Calculated properties

1. hydroxylated monoclinic ZrO2(-111), with 4.5 bridging OH per nm², reaction O-H* + MoO2Cl2 → O-MoO2Cl* + HCl at a full inhibitor layer of acetylacetone (enol) (bound by Hacac + OH* → C5H7O2* + H2O; 3.0 per nm²), less one molecule per cell,, 1.33 nm² cell, gas at 10 Pa: transition-state theory on r2SCAN+rVV10 (remark: not checked against measurements; from a constrained structure, not a true saddle; the reference layer relaxed to a lower form; with estimated vibrations) base-10 logarithm of the reactive sticking coefficient, 400 °C 0.0
2. ZnInGaO4 [R3m], P on O's site, ordered model, (3 Ga + 1 Zn)-coordinated O site, charge +1, P relaxed off the site, no free-carrier scattering, 1e20 defects/cm³: r2SCAN + T-matrix and Boltzmann transport (remark: this method missed its lab check on dopants that give free carriers; the defect's scattering is probably a little low; the real, disordered material conducts heat much less well) mean defect-induced phonon scattering rate at 0.5 THz 0.039 ns⁻¹, mean defect-induced phonon scattering rate at 1 THz 0.80 ns⁻¹, mean defect-induced phonon scattering rate at 1.5 THz 5.9 ns⁻¹, mean defect-induced phonon scattering rate at 2 THz 43 ns⁻¹, mean defect-induced phonon scattering rate at 3 THz 73 ns⁻¹, mean defect-induced phonon scattering rate at 4 THz 110 ns⁻¹
3. aqueous cleavage of the Si-O bond of Si(OH)2-O in the ring Si(OH)2O(SiH2O)4 (a cluster model of SiO2) by HF with H3O⁺, 3 extra explicit H2O, [preassociated etchant] = 1 M, associative mechanism: r2SCAN-D4/SMD//B3LYP-D4 (remark: this method missed its lab check; the change with temperature is unreliable) log10 k (Eyring, per bond, k in s⁻¹, 80 °C, 1 M preassociated etchant) 2.0
4. the gas-phase reaction SnH2 → Sn + H2: r2SCAN-D4//ωB97M-V (remark: not checked against measurements; the products need a change of spin) enthalpy of activation, ΔH‡, at T = 298 K for one step 110.0 kJ mol⁻¹
5. a-SiO2 with 4.1 OH/nm², reaction O-H* + O-Hf(MeCp)2(OMe)* → (O)2Hf(MeCp)2* + MeOH (later ligand exchange; following O-H* + Hf(MeCp)2Me(OMe) → O-Hf(MeCp)2(OMe)* + CH4; the grafted Hf is bonded to one O of the surface), surface supercell of 1.45 nm²: r2SCAN+rVV10 (remark: this method missed its lab check on barriers; one patch of a glass that a learned potential made) activation barrier 0.84 eV, ΔE‡_rev (adsorbed products) 0.25 eV, energetic span of the reaction path, desorption included (largest rise from any state to a later one) 1.04 eV
6. zinc blende Si0.5Ge0.5 [F-43m], point defect Fe_i, chemically ordered alloy, total spin moment of 3 μ_B in the +1 charge state and 2 μ_B in the 0 charge state: r2SCAN meta-GGA mass-weighted lattice relaxation ΔQ between the +1 and 0 charge states 1.50 amu^½ Å, largest atom displacement on changing charge state, +1/0 0.11 Å
7. TiAl [P4/mmm], V_Ti–C complex, C coordination: 2 Al + 3 Ti, vacancy E_f included, C ref.: CH4 with H2 evolved, Ti ref.: pure element: r2SCAN meta-GGA (remark: not checked against measurements; run without spin, though r2SCAN would give the crystal moments; a site further from the vacancy may bind it more) solution energy E_sol excluding zero-point energy 3.03 eV, solution energy E_sol including zero-point energy 2.47 eV
8. interstitial H in amorphous In-Ga-Zn oxide (In:Ga:Zn = 1:3:6): HSE06 hybrid DFT (remark: a learned potential made the glass; not checked against measurements; in r2SCAN it would probably ionise first at some sites) SD over sites of the lowest one-hop barrier, H moving among the metal atoms, q = -1 0.39 eV
9. amorphous In2O3, O atom (bonded to 4 In at 2.11 to 2.44 Å), pristine structure from quench run 4: r2SCAN meta-GGA (remark: such values missed their lab check; a learned potential made the glass) ¹⁷O quadrupolar coupling constant C_Q -2.87 MHz, EFG asymmetry parameter η 0.81
10. amorphous mixed oxide of indium, gallium and zinc in the atomic proportions 5:1:6, Zn atom (with a share of the trapped electrons; neighbours O at 1.91, 2.12 and 2.13 Å; nearest metal Zn at 2.39 Å; 4.11 Å from the defect) at interstitial H (charge -1; as a hydroxyl; nearest metals Zn at 2.3 Å, Zn at 2.4 Å, Zn at 2.8 Å, Zn at 2.8 Å and In at 2.8 Å): LAK ΔSCF on r2SCAN geometries (remark: not checked against measurements; a learned potential made the glass; it may ionize in a larger cell; metals trap two of the electrons, and in HSE06 such forms are almost never as stable as charge +1; includes a lasting rearrangement of the glass; without the cell's charged background, about 0.2 eV higher per unit of positive charge) Zn 2p core-level binding energy shift relative to the Zn average in the defect-free film 0.31 eV
11. 3C-SiC, point defect Ca_Si: G₀W₀@r2SCAN + r2SCAN relaxation energies (remark: a charge may not be stable; not converged with the cell's size; not checked against measurements) trap level E_t − E_v (-/2-) 1.96 eV
12. gaseous P(OMe)2⁻, singlet, anion of: dimethoxophosphorus: ωB97X-D3(BJ) E_ZPE 2.279 eV
13. Hf4CuSi4 [C2/m], r2SCAN-optimized geometry with lattice parameters b < c < a: LAK + Boltzmann transport with a constant relaxation time (remark: the same calculation in r2SCAN missed its lab check on Hall coefficients for a constant mean free path) ordinary Hall effect (OHE) coefficient averaged over orientations at 295 K (weak field, negative for electrons) 7.96 ×10⁻¹⁰ m³/C
14. hydrolytic breaking of the Si-Si bond by aqueous acid (H3O⁺) in silicon modeled as the cluster Si(SiH3)(OH)2-SiH3, adduct-free direct pathway, 1 M etchant, 3 added explicit waters: LC-ωPBE-D3(BJ)/SMD//B3LYP-D4 (remark: this method missed its lab check; the change with temperature is unreliable; probably too high, as the hydronium must stay beside the bond) lg(k/s⁻¹) per bond from Eyring theory at 80 °C and c(etchant) = 1 mol/L -11.4, lg(k/s⁻¹) per bond from Eyring theory at 160 °C and c(etchant) = 1 mol/L -8.9
15. Si2H6 on hydroxylated m-HfO2(-111) (2.3 terminal OH, 2.3 bridging OH, 2.3 H2O per nm²), molecular adsorbate, areal density 0.76 nm⁻²: ωB97M-V//r2SCAN+rVV10 (remark: not checked against measurements) adsorbate binding energy E_b (more negative = stronger binding) -0.56 eV
16. chlorine-passivated Si(100)-2×1 surface with one chlorine atom on each dimer atom, etch step (*Si)2(*SiCl)Si• + CH2F2(g) → (*Si)2(*SiCl)SiF + CH2F(g) (the dangling bond taking F from CH2F2), in-plane cell area of 1.18 nm²: r2SCAN+rVV10 (remark: its k-points omit Γ, so the gap may be too wide) slab LUMO energy vs. vacuum after reaction, with any gas-phase product removed -4.77 eV